LaWN3 [R3c]; r2SCAN shifted to the HSE06 gap; ordinary-ray index of refraction at a wavelength of 589 nm 3.89; real part of the refractive index for E ∥ c at 589 nm 3.38
CsKHfSe₃ [C2/c, #15]; r2SCAN+rVV10 shifted to the HSE06 gap; refractive index n for 589 nm light polarised nearly normal to the b–c plane 2.17; index of refraction for b-polarized light (589 nm) 2.36; refractive index at 589 nm at 8° to the c axis 2.48
K₂Au(HF₂)F₄ [P-1, #2]; r2SCAN shifted to the HSE06 gap; refractive index at 589 nm for light polarized at 42° to b 1.40; refractive index at 589 nm at 47° to the c axis 1.52; refractive index n at 54° from [100] (λ = 589 nm) 1.53
BiGaAl₂S₆ [C2/c, #15]; r2SCAN shifted to the HSE06 gap with spin–orbit coupling; refractive index n at 12° from [100] (λ = 589 nm) 2.57; index of refraction for b-polarized light (589 nm) 2.66; refractive index at 589 nm at 10° to the c axis 2.86
C₁₀H₁₃N₃O₆ [P1, #1]; r2SCAN+rVV10 shifted to the HSE06 gap; refractive index at 589 nm at 57° to the c axis 1.56; refractive index n at 27° from [100] (λ = 589 nm) 1.71; refractive index at 589 nm at 35° to the c axis 1.87
lead caproate (C₁₂H₂₂O₄Pb) [P-1, #2]; r2SCAN+rVV10 shifted to the HSE06 gap; refractive index n at 43° from [100] (λ = 589 nm) 1.66; refractive index at 589 nm at 46° to the c axis 1.66; refractive index at 589 nm at 44° to the c axis 1.69
SrCo₂(AsO₄)₂ [R-3, #148]; r2SCAN+U shifted to the HSE06 gap; ordinary-ray index of refraction at a wavelength of 589 nm 1.90; real part of the refractive index for E ∥ c at 589 nm 1.88
AgFe(SeO4)2 [C2/m]; r2SCAN+U shifted to the HSE06 gap; refractive index at 589 nm for light polarized at 5° to b 1.97; refractive index n at 30° from [100] (λ = 589 nm) 1.98; refractive index at 589 nm at 28° to the c axis 2.09